Simulation summary

Q: What does DFT-r2SCAN give for neutral antisite Gd on the Cu sublattice (Gd_Cu) in tetragonal GdCu2O4 (I41/a) (cell size N_atoms = 28)?
A: The mean density of states in a window of roughly ±0.4 eV centred on EF is 0.189 states/eV per atom, the spin polarization near EF is 87.91 %, the total spin moment per cell is 39 μB and the largest on-site spin moment is 6.941 μB.

Q: What does DFT-PBEsol give for a neutral La monovacancy (V_La) in trigonal La3RhAl3Ge2 (P31m) (cell size N_atoms = 27)?
A: The mean density of states in a window of roughly ±0.4 eV centred on EF is 0.467 states/eV per atom.

Task: estimate the DFT-HSE06 result for a Si atom occupying a C lattice site (Si_C) in rhombohedral MgTi2C (R-3m) (1 of 7 replaced).
Answer: mean density of states in a window of roughly ±0.4 eV centred on EF 0.367 states/eV per atom

Q: What does DFT (LDA) give for hexagonal AuCu3 (P63/mmc)?
A: The mean density of states in a window of roughly ±0.4 eV centred on EF is 0.327 states/eV per atom.

Q: What does DFT-HSE06 give for a Tl atom occupying a Ga lattice site (Tl_Ga) in triclinic VGa2Al8 (P-1) (1 of 6 replaced)?
A: The mean density of states in a window of roughly ±0.4 eV centred on EF is 0.315 states/eV per atom.

Q: What does DFT-r2SCAN give for YTi2Co3 (P4/mmm)?
A: The mean density of states in a window of roughly ±0.4 eV centred on EF is 0.748 states/eV per atom.

Task: estimate the DFT-HSE06 result for a neutral V vacancy (next to 12 V and 2 Zn) in V8Zn (I4/mmm) (27-atom cell).
Answer: mean density of states in a window of roughly ±0.4 eV centred on EF 0.900 states/eV per atom

Q: What does r2SCAN+D3(BJ) give for Se substituting for Te in Hf3S5Te (P3m1) (1 in 4) (remark: doubtful)?
A: The mean density of states in a window of roughly ±0.4 eV centred on EF is 0.150 states/eV per atom.

Q: What does DFT-r2SCAN give for orthorhombic Ir3Rh5 (Pmm2)?
A: The mean density of states in a window of roughly ±0.4 eV centred on EF is 1.131 states/eV per atom.

Task: estimate the DFT-PBEsol result for Nb15Rh (Pm-3m).
Answer: mean density of states in a window of roughly ±0.4 eV centred on EF 1.122 states/eV per atom

Task: estimate the HISS result for a Ge atom occupying a Bi lattice site (Ge_Bi) in tetragonal Au5CuBi (P4/mmm) (1 of 4 replaced).
Answer: mean density of states in a window of roughly ±0.4 eV centred on EF 0.274 states/eV per atom

Q: What does HSE12s give for hexagonal TiCr6P4 (P-6m2)?
A: The mean density of states in a window of roughly ±0.4 eV centred on EF is 0.484 states/eV per atom.

Task: estimate the OFR2 result for tetragonal PdCuZn2 (P4/mmm).
Answer: mean density of states in a window of roughly ±0.4 eV centred on EF 0.332 states/eV per atom

Task: estimate the DFT-PBEsol result for Os substituting for Fe in BaFe4Sb12 (Im-3) (1 in 8).
Answer: mean density of states in a window of roughly ±0.4 eV centred on EF 0.716 states/eV per atom, spin polarization near EF -41.80 %, total spin moment per cell 3.484 μB and largest on-site spin moment 0.616 μB

Task: estimate the DFT-r2SCAN result for hexagonal FePtMn6 (P-6m2).
Answer: mean density of states in a window of roughly ±0.4 eV centred on EF 1.113 states/eV per atom

Q: What does DFT-PBEsol give for Au substituting for Cu (next to 6 Pd and 2 Pt) in PtPd5Cu6 (C2/m) (1 in 18)?
A: The mean density of states in a window of roughly ±0.4 eV centred on EF is 1.154 states/eV per atom.